Compound  Case  Method  Remark  Maximum recoil energy Er,max of Si slab atoms [eV]  Maximum recoil energy Er,max of O slab atoms [eV]  Maximum recoil energy Er,max of H slab atoms [eV]  Maximum recoil energy Er,max of F slab atoms [eV]
α-quartz SiO2(0001) (9.7 geminal silanols per nm²) with 6.3 OH per nm² replaced by F  one impact of a neutral 50 eV Ar atom, incidence along the surface normal, lateral distance 0.42 Å to an F at the top and 1.70 Å to a H 0.1 Å below the top, slab temperature 0 K  r²SCAN molecular dynamics  the total energy wasn't well conserved; one trajectory, not a mean  8.96  11.36  0.74  20.28